* AuBi [P3m1], on the lattice of AuIn: GGA-PBE mean distance to the closest neighbouring atom 2.881 Å, mean first-shell distance ⟨R⟩ for the Bi site 3.081 Å
* WHfS$_4$ [P$\bar{6}$m2]: r2SCAN+D3(BJ) volume 20 Å3/atom